Mg1 Pb5 Se3 Te3 in P3m1
functional: EV93
electron effective mass m*: 0.25 m₀

CO2-III in Cmce, at 0.5 GPa
functional: HISS
electron effective mass m*: 0.71 m₀

C14H12F12I2N2 in P-1, at 4 GPa
functional: SCAN+rVV10
remark: doubtful
electron effective mass m*: 6.67 m₀

lead cadmium telluride Pb6CdTe7 in I4/mmm
functional: DFT (PBEsol)
electron effective mass m*: 0.14 m₀